LDA run on N₅Sc₄Y (space group R-3m) finished: ρ = 4.887 g/cm³, avg. NN distance r_NN = 2.248 angstrom, cell parameter a = 3.193 angstrom, c = 39.12 angstrom, average of the 6 shortest interatomic distances from the Y site = 2.340 angstrom
PBEsol run on La4ZnAs4O (space group P-43m), -1.5% biaxial strain in the (001) plane finished: ρ = 6.479 g/cm³, avg. NN distance r_NN = 2.409 angstrom, shortest bond length from La to its first coordination sphere = 2.376 angstrom, distance from lanthanum to the furthest atom in its first coordination sphere = 2.376 angstrom, perpendicular strain ε_⊥ along the (001) normal = 1.194 %